{"compound": "silicon carbide (SiC)", "space_group": "F-43m", "system": "Si interstitial at the C-core Lomer dislocation, Burgers vector 1/2⟨110⟩, line along ⟨110⟩, glide plane (001), core structure: 5/7 ring, one defect per 12.3 Å of line", "method": "dielectric-dependent r²SCAN hybrid on r²SCAN geometries", "remark": "the same calculation in r2SCAN missed its lab check in Si; may be much too strong, as the cell's other dislocations add to the shear; an electronic state is unsure; the crystal between the cell's cores is strongly sheared", "segregation energy from the bulk (charge state +3) to the dislocation core (charge state 0), Fermi level at mid-gap, sign chosen so that positive means attraction [eV]": 3.92}
{"compound": "gallium(III) nitride (GaN)", "space_group": "P6_3mc", "system": "Ti_Ga at an (a+c)-type threading mixed dislocation, 1/3⟨11-23⟩(1-100) slip system, dislocation line along [0001], lowest-energy core configuration found, 1 defect per 10.4 Å of dislocation length", "method": "HSE06 on r²SCAN geometries", "remark": "the same calculation in r2SCAN missed its lab check in Si; may not be converged with the cell's size", "binding energy to the dislocation in charge state +1 (positive = attractive) [eV]": 1.00}
{"compound": "tantalum metal (Ta)", "space_group": "Im-3m", "system": "Si replacing Ta at a ⟨100⟩ dislocation of edge character, b = ⟨100⟩, ξ ∥ ⟨011⟩, (011) glide plane, defect repeated periodically every 9.3 Å along the line", "method": "RPBE on PBEsol geometries", "remark": "the same calculation in r2SCAN missed its lab check", "segregation energy to the dislocation, sign chosen so that positive means attraction [eV]": 2.20}
{"compound": "tungsten (W)", "space_group": "Im-3m", "system": "S replacing W at a ⟨100⟩ dislocation of edge character, b = ⟨100⟩, ξ ∥ ⟨011⟩, (011) glide plane, defect repeated periodically every 8.9 Å along the line", "method": "r²SCAN on PBEsol geometries", "remark": "this method missed its lab check", "segregation energy to the dislocation, sign chosen so that positive means attraction [eV]": 3.26}